Calculated properties

monoclinic NiTlCsBr4 [P2_1/m] by r2SCAN+U+rVV10 → splitting between the top valence band and the next same-spin band 0.15 eV
TlMnSnCl5 [C2/c] by r2SCAN+U+rVV10 → splitting between the top valence band and the next same-spin band 0.32 eV
rhombohedral RuBa3NaO6 [R-3c] by DFT-r2SCAN → splitting between the top valence band and the next same-spin band 0.00 eV
triclinic IrKHCl6 [P1] by r2SCAN+rVV10 → splitting between the top valence band and the next same-spin band 0.01 eV
Mn2CaO4 marokite by r2SCAN+U → splitting between the top valence band and the next same-spin band 0.00 eV
rhombohedral FeZn4Se5 [R3m] by DFT-r2SCAN → splitting between the top valence band and the next same-spin band 0.08 eV
cubic MnCaCs2Cl6 [Fm-3m] by r2SCAN+U+rVV10 → splitting between the top valence band and the next same-spin band 0.00 eV
triclinic CrO2F4 [P-1] by r2SCAN+rVV10 → splitting between the top valence band and the next same-spin band 0.01 eV
monoclinic SrFe2Se4O12 [P2/m] by r2SCAN+U → splitting between the top valence band and the next same-spin band 0.00 eV
monoclinic NiZnGe2O6 [C2/c] by r2SCAN+U → splitting between the top valence band and the next same-spin band 0.00 eV
monoclinic USr2Li2Te5 [C2/m] by r2SCAN+rVV10 → splitting between the top valence band and the next same-spin band 0.31 eV
PbIn2PaBr8 [P2/m] by r2SCAN+rVV10 → splitting between the top valence band and the next same-spin band 0.73 eV, energy offset to the valence-band maximum of the other spin channel 0.70 eV
Ca6MnO8 [Fm-3m] by r2SCAN+U → splitting between the top valence band and the next same-spin band 0.00 eV
monoclinic NiMgP4O12 [C2/c] by r2SCAN+U → splitting between the top valence band and the next same-spin band 0.02 eV
trigonal CsFeS2O8 [P-3] by r2SCAN+U → splitting between the top valence band and the next same-spin band 0.00 eV
rhombohedral NpZn2RbBr8 [R-3] by r2SCAN+rVV10 → splitting between the top valence band and the next same-spin band 0.07 eV, energy offset to the valence-band maximum of the other spin channel 0.93 eV